Calculated properties

## α-quartz silicon(IV) oxide (P3₂21), silicon-site vacancy paired with an arsenic dopant on a silicon site (V_Si–As_Si)
DFT-HSE06 results
remark: As_Si–v_Si(+1) may not be converged
E_bind (isolated defects minus complex) for EF at the VBM: 0.88 eV

## monoclinic Ti₃TaO₈ (001) (P2), terminated by 2 O, with Ti and Ta beneath, from the bulk band edges
DFT-r2SCAN results
conduction band minimum below the vacuum level: 4.10 eV

## Gd2Cu2Cd (P4/mbm), (201) surface, ending in Cu over Gd
DFT-r2SCAN results
Δz of surface Cu (positive away from the slab center): -0.22 Å

## SrGaGe (P63/mmc), (10-10) surface, ending in 0.5 Sr (out of 2 Sr) over Ga (out of GaGe), Ge (out of GaGe), 1.5 Sr (out of 2 Sr) and GaGe
DFT-r2SCAN results
Δz of surface Sr (positive away from the slab center): 0.00 Å

## wurtzite InP (P63mc), P vacancy
r2SCAN+rVV10 with HSE06 band edges results
remark: further charges may be stable
PL band width W(300 K) for hole capture by the -1 state: 0.31 eV

## rocksalt strontium monoxide, lithium dopant on a strontium site (Li_Sr)
r2SCAN with HSE06 band edges results
remark: further charges may be stable
E_ZPL (electron capture, initial charge 0): 3.84 eV
lattice relaxation energy for electron capture by the 0 charge state: 0.87 eV
mean energy of the phonons coupled to electron capture by a center of charge 0: 41 meV
HR factor S, lower limit (e⁻ capture, charge state 0): 21.5
classical ΔEb for nonradiative electron capture at charge 0: 2.54 eV
peak photon energy emitted if electron capture by the 0 charge state is radiative: 2.97 eV

## Ca3Al2As4 (C2/c), As vacancy, site 8f at 0.15 0.09 0.94, in the growth that favours it most
r2SCAN with HSE06 band edges results
remark: further charges may be stable
formation energy ΔEf with the Fermi level at the center of the bandgap: 1.87 eV

## tetragonal Sr₃AlO₄F (101) (I4/mcm), terminated by a half layer of O₂F, with Sr, O, SrAl, O, Sr, O₂F and Sr beneath
DFT-r2SCAN results
γ_surf: 0.91 J m⁻²

## Sn0.619Pt0.381Se2 (P-3m1), random alloy
DFT-HSE06 results
calculated band gap: 1.34 eV

## GaS (P-6m2), Cl on S's site, site 2i at 2/3 1/3 0.15
r2SCAN+rVV10 with HSE06 band edges results
PL band width W(300 K) for hole capture by the 0 state: 0.43 eV

## tetragonal BeCdSn₂As₄ (110) (I4̄2m), BeCdAs₂-terminated, with As beneath and, on the other side, As-terminated, with 2 Sn beneath
r2SCAN+rVV10 results
mean surface excess energy per unit area: 0.95 J m⁻²
mean tensile surface stress τ (in-plane average): 0.6 N/m

## monoclinic IrV₃O₉ (001) (C2/c), terminated by a half layer of IrO, with O beneath, from the bulk band edges
r2SCAN+U results
conduction band minimum below the vacuum level: 5.77 eV